Computed values

Compound, Symmetry, Case, Theory, Remark, Result, measured
Ga₃BP₄, #160, -, r²SCAN, -, effective mass of electrons 0.24 m_0, -
CsMgSb, #129, -, PBEsol, without LO-TO splitting, ω_max(Γ) 253 1/cm, -
B₅N₂SbPAs, #8, -, HSE06, doubtful: the cell and its end members may not have kept one structure, energy relative to the composition-weighted average of B₅N₂P₂As and B₅N₂Sb₂As in their Cm forms 16.12 meV per atom, -
AlSe2, C2/m, -, r2SCAN+D3(BJ), -, average volume per atom 22.3 A^3/atom, -
NbSi₄C₅, #44, -, LDA, -, average volume per atom 10.8 A^3/atom, -
Ti2GeSSe5, P3m1, -, r2SCAN-L, doubtful: it includes the strain energy of another functional's geometry, formation energy per atom -0.89 eV/atom, -
A15 Ta₃Au, -, biaxially strained by +0.5% in the (001) plane, r2SCAN+SOC, -, "near-Fermi-level density of states (DOS, window half-width ≈ 0.2 eV) 1.287 states/eV per atom; strain energy Es 1.256 meV per atom; half-trace of the in-plane stress tensor (compression negative) 2.305 GPa", -
Ga₃PSb₂, #119, under 1 GPa pressure, M06-SX, -, calculated min. direct gap 0.996 eV, -
AgCu₂Al₄, #139, fixed RhCu₂Al₄ cell, LDA, -, "near-Fermi-level density of states (DOS, window half-width ≈ 0.2 eV) 0.275 states/eV per atom", -
Mg₃BN₃, #123, "+1.6% (001) biaxial strain, out-of-plane dimension fixed", MN12-SX, -, calculated energy gap 1.23 eV, -
La₂PdIrGa₄, #38, -, optB88-vdW, doubtful: it includes the strain energy of another functional's geometry, formation energy per atom -0.70 eV/atom, -
RbClF₂, #166, fixed KClF₂ cell, r²SCAN, -, static relative permittivity 5.1, -
Mg₂CdTeSe₂, #9, -, LDA, -, formation energy per atom -0.86 eV/atom, -
Li₂MgBr₄, #65, [100]–[001] shear strain: +1.5%, PBE0, -, calculated energy gap 6.53 eV, -
Ag2ZnSiSe4, I-4, -, r2SCAN+D3(BJ)-ATM, -, formation energy per atom -0.46 eV/atom, -
BaTaNbO6, Cm, -, r²SCAN, -, Ta–neighbour distance averaged over the 6 closest atoms 2.020 Å; Nb–neighbour distance averaged over the 6 closest atoms 2.027 Å, -
Pd₇Cd, #225, -, MS-B86bl, -, "near-Fermi-level density of states (DOS, window half-width ≈ 0.2 eV) 1.427 states/eV per atom", -
Ca2RhNiZn, Imm2, at 9 GPa, r2SCAN+rVV10, -, average volume per atom 17.4 A^3/atom, -
CoNiCu, #156, -, PBEsol, -, formation energy per atom 0.06 eV/atom, -
NiAs-type MgTe, P63/mmc, -1.5% biaxial strain in the (11-20) plane, r²SCAN, -, c 6.762 Å; volumetric mass density 4.880 g/cm3; average nearest-neighbor distance ⟨dNN⟩ 2.934 Å; shortest Te–neighbor distance in the first coordination shell 2.934 Å; longest center-to-vertex distance in the Te coordination polyhedron 2.969 Å; ε⊥ (normal to the (112̄0) plane) 1.198 %, "unstrained MgTe (wurtzite, P63mc): density 3.85 g/cm³"
Fe₂Al₃, #164, -, r²SCAN, not the ground state, volumetric mass density 4.363 g/cm3; average nearest-neighbor distance ⟨dNN⟩ 2.404 Å; a-axis lattice constant 4.139 Å; c 4.941 Å; average first-shell bond length around the Al site 2.685 Å, -
HfCuGa₂, #123, fixed TaCuGa₂ cell, PBEsol, -, calculated energy gap 0.00 eV, -
CdHgZn₂S₄, #8, uniaxial strain ∥ [010]: -1.5%, HSE06, -, calculated min. direct gap 1.987 eV, -
Ga₂AlAsTe₃, #8, -, HSE06, -, effective mass of electrons 0.14 m_0, -
HfTaNbC₃, #44, uniaxial strain ∥ [100]: -0.5%, r²SCAN, without LO-TO splitting, ω_max(Γ) 651 1/cm, -
Al4SbAs3, P21, -, PET-OMAD-S+D3(BJ) (machine-learned potential), without LO-TO splitting, ω_max(Γ) 352 1/cm, -
cubic Na₃Sb, -, -, HSE06, -, calculated min. direct gap 1.088 eV, "Na3Sb (α, P63/mmc): band gap 1.1 eV"
HfGa₅, #65, -, vdW-DF3-opt2, -, average volume per atom 17.5 A^3/atom, -
Fe₂Pt, #227, -, PBEsol, -, "near-Fermi-level density of states (DOS, window half-width ≈ 0.2 eV) 0.743 states/eV per atom; spin polarization around the Fermi energy -0.47 %; maximum local spin moment 2.303 Bohr magnetons", -
NiAs-type TiSe, #194, biaxially strained by -2% in the (112̄0) plane, HISS, -, "near-Fermi-level density of states (DOS, window half-width ≈ 0.2 eV) 0.241 states/eV per atom; half-trace of the in-plane stress tensor (compression negative) -3.775 GPa", -
HgGa2S2Se2, C2, -, r²SCAN, -, formation energy per atom -0.65 eV/atom, -
FeRhCoSi, #216, uniaxial strain ∥ [001]: +2%, r2SCAN+rVV10, -, average volume per atom 12.1 A^3/atom, -